Calculated properties

Task: estimate the r2SCAN result for Al7P3As2Sb2 (space group R3m) ((0001) biaxial strain, ε = -4.5%).
Answer: computed band gap Eg 0.00 eV

Q: What does SevenNet-l3i5 (machine-learned potential) give for GeSi2O6 (space group C2) ((001) biaxial strain, ε = -1.2%)?
A: The strain energy is 0.940 meV/atom and the average in-plane stress (σxx + σyy)/2 (tensile > 0) is -0.929 GPa.